DFT results

- zinc-blende GeSi, point defect Y$_{\mathrm{Si}}$, an ordered alloy, charge +1, atom: Y with 4 Ge at 2.70 to 2.86 Å and 4 Si at 3.41 to 3.42 Å, part of the defect: PBEsol ΔSCF on r2SCAN geometries (remark: such values missed their lab check, which had only other elements; one k-point can split like atoms by about 0.3 eV) core-level Y 3d binding-energy shift (relative to Y on Si's site at charge -1) 0.36 eV
- AlN, (V$_{\mathrm{Al}}$–B$_{\mathrm{Al}}$) defect complex, energetically preferred configuration in each charge state: HSE06 hybrid DFT (remark: not checked against measurements) relaxation volume (charge -3, Fermi level at the valence band top) -3.1 Å³, relaxation volume (charge -3, Fermi level at the conduction band bottom) -24.1 Å³, slope of the formation energy with tensile biaxial strain in the (001) plane (charge -3, Fermi level at the valence band top) -351 meV/%, slope of the formation energy with tensile strain under uniaxial stress along [100] (charge -3, Fermi level at the valence band top, minimum over orientations) -165 meV/%, slope of the formation energy with tensile strain under uniaxial stress along [100] (charge -3, Fermi level at the valence band top, maximum over orientations) -98 meV/%
- non-crystalline In–Ga–Zn oxide with [In]:[Ga]:[Zn] = 3:1:2, O atom (bonded to 2 In and 1 Ga; 3.42 Å from the defect) at an O vacancy (charge 0; the missing O was bonded to 1 In and 3 Zn; nearest metals In at 1.7 Å, Zn at 2.0 Å, Zn at 2.3 Å, Zn at 2.5 Å and Zn at 3.4 Å): LAK on r2SCAN geometries (remark: such values missed their lab check; a learned potential made the glass; it may ionize in a larger cell) quadrupole coupling C_Q of ¹⁷O 4.90 MHz
- the reaction CF3CCHC(CF2)O* → CF2CCHC(CF2)O* + F* on Al-terminated θ-CuAl2(001): rev-vdW-DF2 (remark: not checked against measurements) reaction energy (each species adsorbed separately) -1.28 eV